{"compound": "cubic SrWO₃", "method": "optB88-vdW", "density of states within about 0.4 eV of the Fermi energy [states/eV per atom]": 0.332}
{"compound": "tetragonal ordered TiTa₀.₅Nb₀.₅CoAl₅", "space_group": "No. 139", "method": "HISS", "density of states within about 0.4 eV of the Fermi energy [states/eV per atom]": 0.380}
{"compound": "monoclinic Zr₆CN₄O", "space_group": "No. 5", "system": "-1.5% biaxial strain in the (001) plane", "method": "r²SCAN", "density of states within about 0.4 eV of the Fermi energy [states/eV per atom]": 0.288, "elastic strain energy [meV atom⁻¹]": 8.117, "mean biaxial stress (tension positive) [GPa]": -7.036}
{"compound": "orthorhombic InPbBi", "space_group": "No. 62", "method": "TM", "remark": "doubtful", "density of states within about 0.4 eV of the Fermi energy [states/eV per atom]": 0.496}